DFT results

When an inhibitor layer of methanesulfonic acid (bound by MeSO3H → CH3SO3* + ½ H2) on bare Ru(0001) (1.57 nm² cell, 0.6 molecules per nm²) is calculated with r2SCAN+rVV10, the vacuum level relative to the Fermi level, E_vac − E_F is 4.35 eV.
When the C in-diffusion saddle point for the Si termination of PtSi(011) (axes b < a < c, 1.3 C atoms/nm², between its most stable site up to 2.37 Å deep and that 2.37 to 4.73 Å deep) is calculated with rev-vdW-DF2, the C local-mode frequency, lower of two normal to the migration path, host frozen is 515 1/cm and the higher of the two C vibrational frequencies perpendicular to the path (host atoms fixed) is 733 1/cm.